Computed values

At the r2SCAN meta-GGA level, Mn at a Cu site of the [001] Σ5 (310) symmetric tilt grain boundary in θ-CuAl₂ (replacing Cu at the grain-boundary plane, solute density 1/0.91 nm⁻²) (remark: not checked against measurements) shows a ΔE_seg from a substitutional site in bulk CuAl₂ (negative = attractive) of 0.10 eV.